{"formula": "K3SbTe3", "sg": "P213", "xc": "r2SCAN+rVV10", "ρ [g cm⁻³]": 3.76, "energy relative to competing phases [meV per atom]": -56, "energy of cohesion [eV/atom]": 2.79}
{"formula": "delta-Lu4Hf3O12", "xc": "r²SCAN", "ρ [g cm⁻³]": 9.95, "energy relative to competing phases [meV per atom]": 85, "energy of cohesion [eV/atom]": 7.48}
{"formula": "Be2Ge2AsP3", "sg": "C2", "xc": "r²SCAN", "ρ [g cm⁻³]": 3.81, "energy relative to competing phases [meV per atom]": 4, "energy of cohesion [eV/atom]": 3.86}
{"formula": "MgIn2S4", "sg": "P4122", "xc": "r2SCAN+rVV10", "ρ [g cm⁻³]": 4.12, "energy relative to competing phases [meV per atom]": -6, "energy of cohesion [eV/atom]": 3.83, "experiment": "MgIn2S4 (spinel, Fd-3m): density 4.132 g/cm³ (X-ray density)"}
{"formula": "CrCu63", "sg": "Fm-3m", "xc": "r²SCAN", "ρ [g cm⁻³]": 9.15, "energy relative to competing phases [meV per atom]": 10, "energy of cohesion [eV/atom]": 3.88, "DOS at E_F [per eV per atom]": 0.25}
{"formula": "Th2Fe3B6", "sg": "Cmmm", "xc": "r²SCAN", "ρ [g cm⁻³]": 9.08, "energy relative to competing phases [meV per atom]": 45, "energy of cohesion [eV/atom]": 6.14, "DOS at E_F [per eV per atom]": 0.34}
{"formula": "Hf3SiC", "sg": "Cmcm", "xc": "PBEsol", "ρ [g cm⁻³]": 11.88, "energy relative to competing phases [meV per atom]": 30, "DOS at E_F [per eV per atom]": 0.53}
{"formula": "Ba2Ag3In", "sg": "Cm", "xc": "PBEsol", "ρ [g cm⁻³]": 7.15, "energy relative to competing phases [meV per atom]": 29, "DOS at E_F [per eV per atom]": 0.55}
{"formula": "La4Sb2O", "sg": "I4/mmm", "xc": "r2SCAN+rVV10", "ρ [g cm⁻³]": 6.72, "energy relative to competing phases [meV per atom]": 78, "energy of cohesion [eV/atom]": 5.37, "DOS at E_F [per eV per atom]": 0.74}
{"formula": "BaSn3S4", "sg": "Pm", "xc": "r2SCAN+rVV10", "ρ [g cm⁻³]": 4.89, "energy relative to competing phases [meV per atom]": 43, "energy of cohesion [eV/atom]": 4.11}
{"formula": "Ga3AlN4", "sg": "Cm", "xc": "r²SCAN", "ρ [g cm⁻³]": 5.45, "energy relative to competing phases [meV per atom]": 4, "energy of cohesion [eV/atom]": 4.80}
{"formula": "V2GaC", "sg": "P63/mmc", "xc": "r²SCAN", "ρ [g cm⁻³]": 6.47, "energy relative to competing phases [meV per atom]": -62, "energy of cohesion [eV/atom]": 5.52, "DOS at E_F [per eV per atom]": 0.58, "experiment": "density 6.39 g/cm³ (theoretical density from lattice parameters)"}
{"formula": "CuZn3InS5", "sg": "C2221", "xc": "r2SCAN+rVV10", "ρ [g cm⁻³]": 4.45, "energy relative to competing phases [meV per atom]": 4, "energy of cohesion [eV/atom]": 3.55}
{"formula": "Mg2Ir5ZnB2", "sg": "P4/mbm", "xc": "r²SCAN", "ρ [g cm⁻³]": 14.16, "energy relative to competing phases [meV per atom]": -56, "energy of cohesion [eV/atom]": 5.78, "DOS at E_F [per eV per atom]": 0.30}
{"formula": "La16Pd15SnSb32", "sg": "I-42m", "xc": "r2SCAN+rVV10", "ρ [g cm⁻³]": 7.91, "energy relative to competing phases [meV per atom]": 14, "energy of cohesion [eV/atom]": 4.53, "DOS at E_F [per eV per atom]": 0.57}
{"formula": "La2PtCu", "sg": "Pmc21", "xc": "r²SCAN", "ρ [g cm⁻³]": 8.86, "energy relative to competing phases [meV per atom]": 13, "energy of cohesion [eV/atom]": 5.08, "DOS at E_F [per eV per atom]": 0.87}
{"formula": "Ba2In2Bi3", "sg": "C2/m", "xc": "r2SCAN+rVV10", "ρ [g cm⁻³]": 7.18, "energy relative to competing phases [meV per atom]": 20, "energy of cohesion [eV/atom]": 3.18, "DOS at E_F [per eV per atom]": 0.19}
{"formula": "Li24PbMn3Cl32", "sg": "I4/mmm", "xc": "r2SCAN+U", "ρ [g cm⁻³]": 2.49, "energy relative to competing phases [meV per atom]": 20}
{"formula": "NiFeGaO4", "sg": "Imma", "xc": "r²SCAN", "ρ [g cm⁻³]": 5.79, "energy relative to competing phases [meV per atom]": 14, "energy of cohesion [eV/atom]": 5.07}
{"formula": "HfSe2S", "sg": "P21/m", "xc": "r²SCAN", "ρ [g cm⁻³]": 6.60, "energy relative to competing phases [meV per atom]": 6, "energy of cohesion [eV/atom]": 4.85}
{"formula": "Sc2BiO", "sg": "P63/mmc", "xc": "r2SCAN+rVV10", "ρ [g cm⁻³]": 7.51, "energy relative to competing phases [meV per atom]": 355, "energy of cohesion [eV/atom]": 5.19, "DOS at E_F [per eV per atom]": 0.50}
{"formula": "LiMgAg3", "sg": "P21/m", "xc": "r²SCAN", "ρ [g cm⁻³]": 6.91, "energy relative to competing phases [meV per atom]": 4, "energy of cohesion [eV/atom]": 2.54, "DOS at E_F [per eV per atom]": 0.28}
{"formula": "Sr3MnTi2O9", "sg": "P-3m1", "xc": "r²SCAN", "ρ [g cm⁻³]": 5.34, "energy relative to competing phases [meV per atom]": -1, "energy of cohesion [eV/atom]": 6.09}
{"formula": "gamma-Nb4N3", "sg": "I4/mmm", "xc": "r²SCAN", "ρ [g cm⁻³]": 8.25, "energy relative to competing phases [meV per atom]": 79, "energy of cohesion [eV/atom]": 6.85, "DOS at E_F [per eV per atom]": 0.35, "experiment": "NbN0.75 (alloy, γ, I4/mmm): density 8.32 g/cm³ (pycnometric)"}